Calculated properties

## Ga2Ir3Zr in P4/mmm, at 5 gigapascals
HSE06 results
bulk modulus: 264 GPa